{"compound": "monoclinic SrMnNiSi2", "space_group": "C2", "system": "in the unit cell of SrMnNiGe2", "method": "DFT-r2SCAN", "magnetization M [μB/atom]": 0.5}
{"compound": "cubic ScOs2", "space_group": "Fd-3m", "method": "DFT-r2SCAN", "ΔEf [eV/atom]": -0.4}
{"compound": "BaScIn2O6", "space_group": "R-3", "method": "OFR2", "V/N [Å^3/atom]": 15}
{"compound": "monoclinic ordered Ca0.5Sr0.5O2", "space_group": "C2/m", "system": "under 12 GPa", "method": "DFT (LDA)", "direction-averaged hole mass mh (harmonic mean) [m_e]": 1.980}
{"compound": "tetragonal BaLaTi2C5", "space_group": "P4/mmm", "method": "DFT-HSE06", "electronic DOS in a window of about ±0.2 eV centered on the Fermi energy [states/eV per atom]": 0.292}
{"compound": "monoclinic Pd2PtCd2O8", "space_group": "C2/m", "method": "DFT-r2SCAN", "V/N [Å^3/atom]": 13}
{"compound": "tetragonal HfSc2Zn3", "space_group": "P4/mmm", "method": "DFT (LDA)", "electronic DOS in a window of about ±0.2 eV centered on the Fermi energy [states/eV per atom]": 0.928}
{"compound": "tetragonal Pd4Cu5", "space_group": "I4/mmm", "method": "LDA (VWN)", "computed Eg [eV]": 0.0}
{"compound": "orthorhombic Au6InSb", "space_group": "Pmm2", "system": "ε_[100] = -1.5%, uniaxial", "method": "DFT-PBEsol", "energy relative to the unstrained structure [meV atom⁻¹]": 0.598, "stress along the uniaxial loading direction (positive for tension) [GPa]": -0.657}
{"compound": "monoclinic Sr2BiAsO2Te3", "space_group": "Cm", "system": "in the unit cell of Sr2BiSbO2Te3", "method": "DFT-PBEsol", "remark": "doubtful", "electron effective mass m* [m_e]": 0.33}
{"compound": "orthorhombic In5AlAs4Sb2", "space_group": "Pmm2", "method": "r²SCAN+D3(BJ)", "remark": "doubtful: the gap is so narrow that the bands may be crossed or inverted", "computed Eg [eV]": 0.1}
{"compound": "monoclinic SnReS4", "space_group": "C2/m", "system": "under 4 GPa", "method": "r²SCAN+rVV10", "a [Å]": 12.10, "cell parameter along the b axis [Å]": 3.358, "cell parameter along the c axis [Å]": 6.415, "density [g cm⁻³]": 6.342, "average distance from each atom to its closest neighbor [Å]": 2.401, "minimum first-shell distance around Re [Å]": 2.346}
{"compound": "WNb3S7Te", "space_group": "Pm", "system": "+2.4% biaxial strain in the (001) plane", "method": "r²SCAN+rVV10", "V/N [Å^3/atom]": 21}
{"compound": "triclinic Cu2HgSiS2TeSe", "space_group": "P1", "system": "-4.5% (001) biaxial strain, out-of-plane dimension fixed", "method": "DFT-HSE06", "remark": "doubtful", "direction-averaged hole mass mh (harmonic mean) [m_e]": 0.566}
{"compound": "monoclinic Ni2Cu4Al7Sn", "space_group": "Pm", "method": "AM05", "electronic DOS in a window of about ±0.4 eV centered on the Fermi energy [states/eV per atom]": 0.295}
{"compound": "tetragonal Pd4Co5", "space_group": "I4/mmm", "system": "ferromagnetically ordered", "method": "DFT-PBEsol", "electronic DOS in a window of about ±0.2 eV centered on the Fermi energy [states/eV per atom]": 0.921, "spin polarization near the Fermi level [%]": -70.75, "largest atomic spin magnetic moment [μ_B]": 1.938}
{"compound": "monoclinic V4Pd5Pt3", "space_group": "C2", "system": "(001) in-plane biaxial strain of +1.5%", "method": "PET-OMat-S (machine-learned potential)", "V/N [Å^3/atom]": 15}
{"compound": "Ba6Zn2HgIn3", "space_group": "Immm", "method": "optB88-vdW", "computed Eg [eV]": 0.0}
{"compound": "tetragonal MoRu4Cu", "space_group": "I422", "method": "WC", "computed Eg [eV]": 0.0}
{"compound": "hexagonal CaPt5", "space_group": "P6/mmm", "method": "DFT-PBEsol", "electronic DOS in a window of about ±0.2 eV centered on the Fermi energy [states/eV per atom]": 0.583}
{"compound": "orthorhombic MgCdCu4O6", "space_group": "Pmm2", "method": "PBEsol+DMFT", "largest long-lived d-shell local moment in the paramagnetic state [μ_B]": 0.844, "highest instantaneous on-site magnetic moment of the d electrons [μ_B]": 0.940}
{"compound": "Sc2BiSb", "space_group": "P3m1", "system": "P3m1 order with 25% unlike pairs", "method": "DFT-PBEsol", "V/N [Å^3/atom]": 26}
{"compound": "monoclinic PtGeNiSi3", "space_group": "Pm", "method": "DFT-r2SCAN", "electronic DOS in a window of about ±0.4 eV centered on the Fermi energy [states/eV per atom]": 0.278}
{"compound": "Mg6Te5Se", "space_group": "C2/m", "system": "-3.6% uniaxial strain along [010], other dimensions held", "method": "TASK", "electron effective mass m* [m_e]": 0.28}